DFT results

Mo2W2S4Se3Te (Pm), 1 + 1 superlattice; LDA; hole mass (harmonic mean over directions): 0.881 m_e